RPBE//rev-vdW-DF2 run on reaction Mo(PhMe)2(g) + 14 H2O2(g) → Mo(s) + 14 CO2(g) + 22 H2(g) (remark: this method missed its lab check, putting depositions too far uphill) finished: ZPE-uncorrected reaction energy (electronic energies only) = -37.83 eV, thermodynamic driving force as ΔG of reaction at 200 °C, each gas at 1 bar = -53.78 eV, thermodynamic driving force as ΔG of reaction at 300 °C, each gas at 1 bar = -56.24 eV, thermodynamic driving force as ΔG of reaction at 400 °C, each gas at 1 bar = -58.74 eV
RPBE//rev-vdW-DF2 run on reaction Ru(EtCp)(dmpd)(g) + 6 HCHO(g) → Ru(s) + 7 C2H2(g) + 6 CO(g) + 9 H2(g), dmpd: 2,4-dimethylpentadienyl (remark: this method missed its lab check, putting depositions too far uphill) finished: ZPE-uncorrected reaction energy (electronic energies only) = 17.71 eV, thermodynamic driving force as ΔG of reaction at 200 °C, each gas at 1 bar = 5.11 eV, thermodynamic driving force as ΔG of reaction at 300 °C, each gas at 1 bar = 2.96 eV, thermodynamic driving force as ΔG of reaction at 400 °C, each gas at 1 bar = 0.79 eV
r2SCAN+rVV10//rev-vdW-DF2 run on reaction Rh(C2H4)2Cp(g) + 18 H2O(g) → Rh(s) + 9 CO2(g) + 49/2 H2(g) (remark: this method missed its lab check, putting depositions too far uphill) finished: ZPE-uncorrected reaction energy (electronic energies only) = 9.41 eV, thermodynamic driving force as ΔG of reaction at 200 °C, each gas at 1 bar = -2.11 eV, thermodynamic driving force as ΔG of reaction at 300 °C, each gas at 1 bar = -3.62 eV, thermodynamic driving force as ΔG of reaction at 400 °C, each gas at 1 bar = -5.20 eV